Simulation summary

1. cubic BAs (F-43m), (110) surface, 5.1 Å film: GGA-PBE surface energy 1.5 J/m²
2. wurtzite indium mononitride, (11-20)-oriented surface, 5.3 Å thick: GGA-PBE E_vac − E_CBM 4.8 eV; vs measured: InN (P63mc): electron affinity 5.8 eV
3. VCrO2Cl2 (Pmm2), sheet, 2 layers: rev-vdW-DF2 magnetic moment per atom 0.8 μ_B/atom
4. HfZr3O4S2Te2 (P1): GGA-PBE (remark: doubtful: it includes the strain energy of another functional's geometry) mixing enthalpy with respect to P21 Zr₂O₂STe and P21 Hf₂O₂STe -1.581 meV atom⁻¹